La<sub>2</sub>ScTiO<sub>6</sub> in P4/mmm, tetragonal; GGA-PBE; volume: 13 Å³/atom
ZrTaCu<sub>2</sub> in P4mm, tetragonal; EAM (force field); volume: 15 Å³/atom
CoCu in C2/m, +1.6% uniaxial strain along [100]; MEAM (force field); volume: 12 Å³/atom
TaMo<sub>2</sub>N<sub>3</sub> in P-3m1, trigonal, at 9 GPa; PET-MAD-S 1.6 (machine-learned potential); volume: 10 Å³/atom
MgZnSn2O6 in R3; GGA-PBEsol; volume: 11 Å³/atom
TiSnS<sub>3</sub>Se in P3m1, trigonal, +0.8% biaxial strain in the (0001) plane; LDA; volume: 20 Å³/atom
Pd<sub>3</sub>Au<sub>3</sub>Sn<sub>2</sub> in R-3m, rhombohedral; MACE-MPA-0 (machine-learned potential); volume: 18 Å³/atom
Sm<sub>2</sub>Fe<sub>5</sub>Ni<sub>12</sub> in R-3m, rhombohedral; GGA-PBE; volume: 13 Å³/atom